At the an independent-particle absorption spectrum (r²SCAN, shifted to HSE06's gap) level, yttrium scandium gallium garnet (Y3Sc2Ga3O12) (gap: HSE06, wavelength: 589, thickness: 500) shows a calculated absorption onset relative to the band gap of 0.02 eV, a refractive index n (λ = 589 nm) of 1.93 and a Δn at 589 nm of 0.000. As measured, it has a refractive index of 1.92 (garnet, at 1064 nm).

At the an independent-particle absorption spectrum (r²SCAN+rVV10, shifted to G0W0's gap) level, alacranite (As8S9) (gap: G0W0, wavelength: 589, thickness: 500) shows a calculated absorption onset relative to the band gap of 0.22 eV, a refractive index n (λ = 589 nm) of 2.71 and a Δn at 589 nm of 0.099. Experiment gives it a refractive index of 2.39 (alacranite, at 589 nm, least principal value).